Calculated properties

r²SCAN run on Pt2Zn (space group I4/mmm) finished: average QTAIM charge of Pt = -0.34 e, average QTAIM charge of Zn = 0.69 e
r²SCAN run on FePt5Ag2 (space group I4/mmm) finished: average QTAIM charge of Fe = 1.06 e, average QTAIM charge of Pt = -0.30 e, average QTAIM charge of Ag = 0.21 e
r²SCAN run on MnRh2As (space group Immm) finished: average QTAIM charge of Mn = 0.89 e, average QTAIM charge of Rh = -0.42 e, average QTAIM charge of As = -0.04 e
r²SCAN+U run on MgAl2VO6 (space group P1) finished: average QTAIM charge of Mg = 1.76 e, average QTAIM charge of Al = 2.59 e, average QTAIM charge of V = 2.22 e, average QTAIM charge of O = -1.53 e
r²SCAN run on Mo3B (space group Cmcm) finished: average QTAIM charge of Mo = 0.36 e, average QTAIM charge of B = -1.09 e
r²SCAN+U run on LiCuP3O9 (space group P-1) finished: average QTAIM charge of Li = 0.92 e, average QTAIM charge of Cu = 1.39 e, average QTAIM charge of P = 3.89 e, average QTAIM charge of O = -1.55 e
r²SCAN run on YAlGe (space group P-6m2) finished: average QTAIM charge of Y = 1.54 e, average QTAIM charge of Al = 1.00 e, average QTAIM charge of Ge = -2.54 e
r²SCAN run on Y10Ge3Sb3 (space group P-62m) finished: average QTAIM charge of Y = 1.34 e, average QTAIM charge of Ge = -2.27 e, average QTAIM charge of Sb = -2.12 e
r²SCAN run on Ag3Au12Sn (space group P4/mmm) finished: average QTAIM charge of Ag = 0.30 e, average QTAIM charge of Au = -0.14 e, average QTAIM charge of Sn = 0.83 e
r²SCAN run on CaPd6Al12 (space group R-3m) finished: average QTAIM charge of Ca = 1.39 e, average QTAIM charge of Pd = -2.88 e, average QTAIM charge of Al = 1.32 e
r²SCAN run on Pr6Ti2O6S7 (space group P21/m) finished: average QTAIM charge of Pr = 2.08 e, average QTAIM charge of Ti = 2.16 e, average QTAIM charge of O = -1.30 e, average QTAIM charge of S = -1.28 e
r²SCAN run on YFeAl4 (space group Pmma) finished: average QTAIM charge of Y = 1.52 e, average QTAIM charge of Fe = -4.19 e, average QTAIM charge of Al = 0.67 e
r²SCAN run on Rh2InP (space group Pmmn) finished: average QTAIM charge of Rh = -0.33 e, average QTAIM charge of In = 0.58 e, average QTAIM charge of P = 0.09 e
r²SCAN+rVV10 run on Ca3NBr3 (space group P21/m) finished: average QTAIM charge of Ca = 1.47 e, average QTAIM charge of N = -2.05 e, average QTAIM charge of Br = -0.79 e
r²SCAN+rVV10 run on C12H14O4S (space group P21) finished: average QTAIM charge of C = 0.18 e, average QTAIM charge of H = 0.10 e, average QTAIM charge of O = -1.22 e, average QTAIM charge of S = 1.32 e
r²SCAN run on Cu2Ag5Zn4 (space group C2/m) finished: average QTAIM charge of Cu = -0.04 e, average QTAIM charge of Ag = -0.12 e, average QTAIM charge of Zn = 0.16 e
r²SCAN run on Ra2MnZn2As2O2 (space group I4/mmm) finished: average QTAIM charge of Ra = 1.47 e, average QTAIM charge of Mn = 1.36 e, average QTAIM charge of Zn = 0.50 e, average QTAIM charge of As = -1.22 e, average QTAIM charge of O = -1.43 e
r²SCAN run on Hf2Ni5Cu2 (space group C2/m) finished: average QTAIM charge of Hf = 1.64 e, average QTAIM charge of Ni = -0.53 e, average QTAIM charge of Cu = -0.32 e
r²SCAN+rVV10 run on K2AgCdCl5 (space group Cmc21) finished: average QTAIM charge of K = 0.86 e, average QTAIM charge of Ag = 0.56 e, average QTAIM charge of Cd = 1.22 e, average QTAIM charge of Cl = -0.70 e
r²SCAN+rVV10 run on Fr3P (space group P63/mmc) finished: average QTAIM charge of Fr = 0.60 e, average QTAIM charge of P = -1.81 e
r²SCAN run on Y3ZnIn2 (space group P4/mmm) finished: average QTAIM charge of Y = 1.43 e, average QTAIM charge of Zn = -1.43 e, average QTAIM charge of In = -1.43 e
r²SCAN run on La3PtN (space group Pnma) finished: average QTAIM charge of La = 1.37 e, average QTAIM charge of Pt = -2.29 e, average QTAIM charge of N = -1.82 e
r²SCAN run on Ca4(CN2)N2 (space group Pnma) finished: average QTAIM charge of Ca = 1.44 e, average QTAIM charge of C = 1.60 e, average QTAIM charge of N = -1.83 e
r²SCAN+U run on NaCrGe2O6 (space group C2/c) finished: average QTAIM charge of Na = 0.89 e, average QTAIM charge of Cr = 1.93 e, average QTAIM charge of Ge = 2.50 e, average QTAIM charge of O = -1.30 e